Simulation summary

Formula, Case, Functional, Remark, Result
Si(111) surface with each topmost Si atom bonded to one H atom, "etch step (*Si)3SiCl + HF(g) → (*Si)2SiClF + *SiH (HF breaking the Si-Si back bond), lateral cell size: 1.15 nm²", r2SCAN+rVV10, other bonds change too, barrier ZPE correction (referenced to the adsorbed initial state) -0.14 eV; ZPE correction to ETS (referenced to the separated reactants) -0.09 eV; change in zero-point energy from the separated reactants to the product 0.03 eV
"Ge(111), with one H on each top Ge atom", "etch step Br2(g) → Br (on a further Ge) + Br (on the site's own Ge), with the surface's Ge-Ge and Ge-Ge (the named bond) parted (the first reaction of Br2 near the Ge-Ge back bond of (*Ge)2GeBr2; once the site has reacted with 1 HBr), 1.25 nm² cell", r2SCAN+rVV10, -, "ZPE correction to Ea (from the adsorbed state) -0.02 eV; ZPE(TS) − ZPE(separated reactants) -0.01 eV; zero-point vibrational energy correction to the adsorption energy before reaction 0.01 eV; zero-point vibrational energy correction to the reaction energy, separated reactants to product 0.01 eV"
"GaAs(110), with one OH on each top Ga and one H on each top As", "reaction O-H* + ZnEt2 → O-ZnEt* + C2H6 (first ligand exchange), 1.35 nm² cell", r2SCAN+rVV10, -, "zero-point vibrational contribution to the activation energy out of the adsorbed precursor state -0.11 eV; zero-point correction to ETS, with the separated reactants as the zero of energy -0.07 eV; ΔE_ZPE of adsorption, prior to reaction 0.04 eV; change in zero-point energy from the separated reactants to the separated products 0.04 eV"
β-Si₃N₄(0001) facet functionalized with F at 6.0/nm² and NH at 6.0/nm², "ligand transfer F* + Si(CH3)3(NMe2) → NMe2* + SiF(CH3)3, which hands NMe2 to a top Si atom (originally bonded to 3 N and 1 F), in-plane supercell area: 1.50 nm2", r2SCAN+rVV10, -, "ZPE correction to Ea (from the adsorbed state) -0.04 eV; ZPE(TS) − ZPE(separated reactants) -0.04 eV; zero-point vibrational energy correction to the adsorption energy before reaction 0 eV; ΔE_ZPE for the reaction, from isolated reactants to isolated products 0.00 eV"
"(OH + H)/Si₀.₅Ge₀.₅(100) (one Si–OH and one Ge–H per dimer, alternate sides of the row)", "etch step (*GeH)(*Si)2Si(OH) + HF(g) → (*GeH)(*Si)2SiF + H2O(g) (HF replacing OH), reactant geometry at Si: r(Si–O) = 1.66, r(Si–Si) = 2.35 and 2.36, r(Si–Ge) = 2.47 Å, scissile bond 1.66 Å, A_cell = 1.22 nm²", r2SCAN+rVV10, one random arrangement of the alloy, barrier ZPE correction (referenced to the adsorbed initial state) -0.01 eV; ZPE correction to ETS (referenced to the separated reactants) 0.07 eV; ΔZPE_ads (before reaction) 0.08 eV; ZPE(separated products) − ZPE(separated reactants) 0.02 eV
Ru(0001) clean surface, "reaction CoCp2 → Co(C5H5)* + C5H5* (dissociative adsorption), 1.01 nm² simulation cell", r2SCAN+rVV10, the saddle may be that of another motion, "zero-point vibrational contribution to the activation energy out of the adsorbed precursor state -0.03 eV; zero-point correction to ETS, with the separated reactants as the zero of energy -0.13 eV"
clean Ge(001)-2x1, "reaction SiH3CH3(g) → SiH2CH3* + H* (dissociative adsorption; SiH2CH3 goes to the P atom and H to the Ge atom) at the two atoms of one dimer (bare Ge and bare P), 2.56 nm² simulation cell", r2SCAN+rVV10, -, "zero-point vibrational contribution to the activation energy out of the adsorbed precursor state -0.03 eV; zero-point correction to ETS, with the separated reactants as the zero of energy 0.00 eV; ΔE_ZPE of adsorption, prior to reaction 0.03 eV; zero-point vibrational energy (ZPVE) correction to the reaction energy of the product relative to the separated reactants 0.04 eV"
H-covered Ge(001)-2×1, "reaction GaCl3(g) + H* → GaCl2* + HCl(g) (exchange with a surface group; the two bonds swap partners) at a surface Sn atom next to Ge, 2.56 nm² cell", r2SCAN+rVV10, -, "zero-point vibrational contribution to the activation energy out of the adsorbed precursor state -0.09 eV; zero-point correction to ETS, with the separated reactants as the zero of energy -0.06 eV; ΔE_ZPE of adsorption, prior to reaction 0.03 eV; change in zero-point energy from the separated reactants to the separated products -0.01 eV"
"hydroxylated rutile SnO₂(110) (4.7 terminal OH nm⁻², 4.7 bridging OH nm⁻²)", "reaction OH* + H2S → SH* + H2O (surface group's replacement), 1.29 nm² simulation cell", r2SCAN+rVV10, sensitive to the slab's thickness, "zero-point vibrational contribution to the activation energy out of the adsorbed precursor state 0.03 eV; zero-point correction to ETS, with the separated reactants as the zero of energy 0.10 eV; ΔE_ZPE of adsorption, prior to reaction 0.07 eV; change in zero-point energy from the separated reactants to the separated products 0.05 eV"
"hydroxylated α-cristobalite SiO₂(101) (4.9 OH/nm², single silanols)", "etch step (*NH)SiF3 + HCl(g) → *NH2 + SiClF3(g) (HCl breaking the last Si-N back bond), lateral cell size: 1.63 nm²", r2SCAN+rVV10, the reference surface relaxed to a lower form; the saddle covers only a later part of the step, barrier ZPE correction (referenced to the adsorbed initial state) 0.08 eV; ZPE correction to ETS (referenced to the separated reactants) 0.14 eV
clean Si(001)-2x1, "reaction Bi (adatom) + Si (top layer) → Bi (top layer) + Si (adatom) (an adatom's exchange into the top layer), 2.36 nm² simulation cell", r2SCAN+rVV10, -, zero-point energy correction to the activation energy -0.04 eV; ZPE contribution to the reaction energy ΔE -0.01 eV
α-AlF₃(011̄2) plus one AlF₃ unit, "ligand transfer F* + Hhfac → hfac* + HF, which hands hfac to the added Al atom (originally bonded to 5 F), in-plane supercell area: 1.92 nm2", r2SCAN+rVV10, -, ZPE correction to Ea (from the adsorbed state) -0.10 eV; ZPE(TS) − ZPE(separated reactants) -0.11 eV; zero-point vibrational energy correction to the adsorption energy before reaction -0.01 eV